First-principles data

When Ti-doped orthorhombic Pbcn HfO2 with 6.25% of cation sites doped (epitaxially strained to the (001) plane of the polar phase at +2% biaxial strain, in its own lowest-energy orientation, single Hf30Ti2O64 SQS) is calculated with HSE06 on r²SCAN+rVV10 geometries (remark: not checked against measurements), the relative energy with respect to the ferroelectric Pca2_1 film is 42.1 meV per formula unit.
When the aqueous cleavage of the Si-F bond of Si(SiH3)3-F (a cluster model of silicon after a halogen's etch) by water (2 further explicit waters, in pure water, associative path) is calculated with r²SCAN-D4/SMD//B3LYP-D4 (remark: this method missed its lab check; in ωB97M-V/SMD it lies below a neighboring minimum, so is no barrier from that side), the G_rel of the 2nd TS (H transfer, 25 °C, reference: reactants at infinite separation) is 61.4 kJ/mol.